Calculated properties

According to optB88-vdW//rev-vdW-DF2, adsorbed C$_{2}$H$_{4}$ on the (100) surface of rhodium (slab cell with a surface area of 1.16 nm²) has an integral adsorption energy per adsorbate at 6.0 nm⁻² (negative if bound) of -1.10 eV and an integral adsorption energy per adsorbate at 6.9 nm⁻² (negative if bound) of -0.88 eV.
At the RPBE//rev-vdW-DF2 level, an adlayer of cod on Al/Cu-terminated θ-CuAl2(101) (1.41 nm² cell, cod: 1,5-cyclooctadiene) (remark: not checked against measurements; at best metastable in rev-vdW-DF2; a forced packing, past saturation) shows an integral adsorption energy per adsorbate at 4.3 nm⁻² (negative if bound) of 2.21 eV.
At the RPBE//rev-vdW-DF2 level, an adlayer of chd on Al/Ru-terminated RuAl(110) (1.77 nm² cell, chd: 1,3-cyclohexadiene) (remark: not checked against measurements) shows an integral adsorption energy per adsorbate at 0.6 nm⁻² (negative if bound) of -0.73 eV, an integral adsorption energy per adsorbate at 1.1 nm⁻² (negative if bound) of -0.75 eV, an integral adsorption energy per adsorbate at 1.7 nm⁻² (negative if bound) of -0.68 eV, an integral adsorption energy per adsorbate at 2.3 nm⁻² (negative if bound) of -0.66 eV, an integral adsorption energy per adsorbate at 3.4 nm⁻² (negative if bound) of 0.28 eV and an integral adsorption energy per adsorbate at 3.9 nm⁻² (negative if bound) of 0.52 eV.
According to optB88-vdW//rev-vdW-DF2, an adsorbed layer of AlCl on Al-terminated NiAl(100) (slab cell with a surface area of 1.0 nm²) (remark: not checked against measurements) has an integral adsorption energy per adsorbate at 8.0 nm⁻² (negative if bound) of -2.11 eV, an integral adsorption energy per adsorbate at 9.0 nm⁻² (negative if bound) of -2.04 eV and an integral adsorption energy per adsorbate at 10.0 nm⁻² (negative if bound) of -1.87 eV.